{"formula": "LaRhGa", "sg": "P-62m", "xc": "PET-MAD-S 1.6 (machine-learned potential)", "ΔE_f [eV atom⁻¹]": -0.86}